compound  system  method  shortest Si_ads–Si_surf distance [Å]  r(C–H) within the adsorbate [Å]  r(C–Si) within the adsorbate [Å]  r(Si–H) within the adsorbate [Å]
SiH2CH3* on N(CH3)2-precovered Si-terminated t-WSi2(112) (4.0 N(CH3)2 per nm²)  1.24 nm² cell  rev-vdW-DF2  2.39  1.10  1.89  1.50